Calculated properties

* the fourth transition state in the aqueous oxidation of the Al-P bond of Al(OH)2(H2O)-PH2 (a cluster model of AlP) by H2O2, 3 further explicit waters, etchant at 1 mol/L, multistep oxidation; at this point: P-O forms, Al-P breaks, O-O breaks and H transfer: ωB97M-V/SMD//B3LYP-D4 (remark: probably too high, as this functional overestimates saddles with a long O-O bond) Al-P Wiberg bond order (bond to the leaving group) 0.21, intrinsic atomic orbital charge on the central Al 1.46 e, intrinsic atomic orbital charge on the leaving P 0.37 e